DFT results

| Compound | Symmetry | Case | Method | Result |
|---|---|---|---|---|
| RhPtAgAl | F-43m, #216 | - | PBEsol+DMFT | largest long-lived d-shell local moment in the paramagnetic state 0.110 μB; instantaneous d-shell moment (maximum over sites) 1.175 μB; quasiparticle mass renormalisation 1.117 |
| chromium(II) diphosphate | P21/c, #14 | in the Co2P2O7 lattice | PBEsol+DMFT | largest long-lived d-shell local moment in the paramagnetic state 3.903 μB; instantaneous d-shell moment (maximum over sites) 3.946 μB |
| FeCoNi2 | Imm2, #44 | - | PBEsol+DMFT | largest long-lived d-shell local moment in the paramagnetic state 2.059 μB; instantaneous d-shell moment (maximum over sites) 2.490 μB |
| La3IrNi2Pb3 | P-62m, #189 | - | PBEsol+DMFT | largest long-lived d-shell local moment in the paramagnetic state 0.053 μB; instantaneous d-shell moment (maximum over sites) 1.000 μB; quasiparticle mass renormalisation 1.113 |
| AgNiS2 | P63/mmc, #194 | +2.25% biaxial strain in (0001), no Poisson relaxation | PBEsol+DMFT | largest long-lived d-shell local moment in the paramagnetic state 0.338 μB; instantaneous d-shell moment (maximum over sites) 1.163 μB; quasiparticle mass renormalisation 1.442 |
| V5Te2 | I4/mmm, #139 | - | PBEsol+DMFT | largest long-lived d-shell local moment in the paramagnetic state 0.352 μB; instantaneous d-shell moment (maximum over sites) 1.952 μB; quasiparticle mass renormalisation 1.326 |
| Co7Pt | Fm-3m, #225 | - | PBEsol+DMFT | largest long-lived d-shell local moment in the paramagnetic state 0.924 μB; instantaneous d-shell moment (maximum over sites) 1.674 μB; quasiparticle mass renormalisation 2.309 |
| Zr2TiZn3 | P4/mmm, #123 | - | PBEsol+DMFT | largest long-lived d-shell local moment in the paramagnetic state 0.162 μB; instantaneous d-shell moment (maximum over sites) 1.744 μB; quasiparticle mass renormalisation 1.102 |